DFT results

r²SCAN+rVV10 run on C7H6CuN5 (P2_1) finished: average QTAIM atomic volume of Cu = 13.5 Å³, average QTAIM atomic volume of C = 10.3 Å³, average QTAIM atomic volume of N = 12.4 Å³, average QTAIM atomic volume of H = 6.3 Å³
r2SCAN meta-GGA run on Ca2[B3O3(OH)6](OH)·3H2O (P-1) finished: average QTAIM atomic volume of Ca = 11.7 Å³, average QTAIM atomic volume of H = 1.8 Å³, average QTAIM atomic volume of B = 1.2 Å³, average QTAIM atomic volume of O = 15.1 Å³